Computed values

Compound; Space group; Case; Method; Remark; Result
MoPtTe4; #164; -; rSCAN; -; "density of states within about 0.2 eV of the Fermi level 0.340 states/eV per atom; spin polarisation near the Fermi level 65.18 %; largest spin moment on one atom 2.372 μB"
LaLuPt2; #38; -; optB86b-vdW; doubtful: it includes the strain energy of another functional's geometry; formation energy -1.2 eV per atom
Al5P4Sb; #160; lattice parameters set to Al5As4Sb values; r2SCAN; without LO-TO splitting; highest zone-center phonon 431 cm⁻¹
MgCdZn2Se4; #111; -; r2SCAN; -; calculated band gap 1.9 eV